Simulation summary

| Crystal | Space group | System | Functional | Remark | Result |
|---|---|---|---|---|---|
| barium silver oxide (BaAg2O2) | I41/amd | Ag_i^{0} center, 30-atom cell, from the pure elements | DFT-r2SCAN | - | formation energy 2.4 eV |
| monoclinic titanium monoxide(100) | - | 14.1 Å film | rev-vdW-DF2 | - | density of states within about 0.2 eV of the Fermi level 0.485 states/eV per atom |
| MgHg2STe2 | P3m1 | V substituting for Mg, 1 in 4 | DFT-r2SCAN | - | substitution energy 1.6 eV |
| InAlPAs | R3m | (11-20) surface, 12.4 Å film | DFT-PBE | - | mean distance to the nearest neighbour 2.461 Å; distance between the film's outermost nuclei 11.32 Å; shortest distance between two atoms 2.365 Å |
| thallium strontium lead iodide (Tl2SrPbI6) | C2/m | - | PET-MAD-S 1.6 (machine-learned potential) | - | formation energy -1.3 eV/atom |
| GaAlPSb | R3m | - | MS2 | - | density of states within about 0.4 eV of the Fermi level 0.025 states/eV per atom |
| Mo2S3Se | P-3m1 | Cl substituting for S (site 1 of 3), 1 in 18 | DFT-PBE | doubtful: it includes the strain energy of another functional's geometry | substitution energy 1.1 eV |
| WAlBi intermetallic | I4mm | - | DFT-PBE | - | density of states within about 0.4 eV of the Fermi level 0.356 states/eV per atom |